Calculations on WAlSe3S (Amm2) with SevenNet-l3i5 (machine-learned potential) (remark: doubtful: the cell and its end members may not have kept one structure) yield a ΔE_mix vs. Cmmm WAlS4 and Cmmm WAlSe4 of -19.77 meV atom⁻¹.